DFT results

When Ga4AsP3 (I-42m, no. 121) is calculated with DFT-PBEsol, the lowest zone-center optical phonon frequency (negative if imaginary) is 90.80 1/cm.
We ran hybrid DFT (HSE06) on Sc2InGaN4 (Pm) and found that its lowest zone-center optical phonon frequency (negative if imaginary) is 111.1 1/cm.
When AlB3N4 (P-43m) (-3% uniaxial strain along [111]) is calculated with DFT (r2SCAN), the lowest zone-center optical phonon frequency (negative if imaginary) is 468.2 1/cm, the average lattice thermal conductivity at room temperature is 147.2 W/m-K, the κph(300 K) perpendicular to the c axis is 138.1 W/m-K, the lattice thermal conductivity parallel to c (300 K) is 165.4 W/m-K and the average lattice thermal conductivity of the isotopically pure crystal at room temperature is 155.8 W/m-K.
We ran hybrid DFT (HSE06) on L12 TiIr3 (Pm-3m) and found that its lowest zone-center optical phonon frequency (negative if imaginary) is 133.3 1/cm.
When α-PbO2-type SnO2 (+5.4% shear, axes [010] and [100]) is calculated with DFT-PBEsol, the lowest zone-center optical phonon frequency (negative if imaginary) is 132.7 1/cm.
We ran DFT-PBEsol on Zr2Ti2GeSi (P4mm, no. 99) ((001) biaxial strain, ε = +2%) and found that its lowest zone-center optical phonon frequency (negative if imaginary) is 124.6 1/cm.
When Cu4SnGeS6 (Cm, no. 8) ((100) biaxial strain, ε = +2%) is calculated with DFT (r2SCAN), the lowest zone-center optical phonon frequency (negative if imaginary) is 60.73 1/cm.
We ran DFT (r2SCAN) on Al3NPAs (P3m1, no. 156) (ε_[1-100] = -1%, uniaxial) and found that its lowest zone-center optical phonon frequency (negative if imaginary) is 53.42 1/cm.
When AgTaO3 (C2/m, no. 12) is calculated with DFT-PBEsol, the lowest zone-center optical phonon frequency (negative if imaginary) is 38.83 1/cm, the average high-frequency dielectric constant is 5.163 and the mean long-wavelength refractive index is 2.272.
When BaMgAu2V2O8 (P-3, no. 147) is calculated with PET-OMAD-S (machine-learned potential), the lowest zone-center optical phonon frequency (negative if imaginary) is -63.81 1/cm.
We ran DFT (r2SCAN) on Tl3BiSe3 (R3m, no. 160) and found that its lowest zone-center optical phonon frequency (negative if imaginary) is 28.92 1/cm.
When HgAlSBr (P3m1, no. 156) is calculated with vdW-DF3-opt2, the lowest zone-center optical phonon frequency (negative if imaginary) is 21.01 1/cm.
We ran r²SCAN+D3(BJ) on SbS (P-3m1, no. 164) and found that its lowest zone-center optical phonon frequency (negative if imaginary) is 15.19 1/cm.
We ran rVV10 on TiNbSe4 (P2/m, no. 10) ((001) biaxial strain, ε = -1%) and found that its lowest zone-center optical phonon frequency (negative if imaginary) is 103.1 1/cm.
We ran Stillinger-Weber (force field) on CdHg2Zn2Se5 (R3m, no. 160) (constrained to the CdHg2Zn2S5 lattice) and found that its lowest zone-center optical phonon frequency (negative if imaginary) is 34.40 1/cm.
When V3WGa2C2 (P3m1, no. 156) is calculated with DFT-PBEsol, the lowest zone-center optical phonon frequency (negative if imaginary) is 86.01 1/cm, the ρph(300 K) in the ab plane is 14.13 μΩ cm, the phonon-induced electrical resistivity in the c direction at room temperature is 72.24 μΩ cm, the λ is 0.297 and the electronic mean free path ℓ at room temperature is 6.775 nm.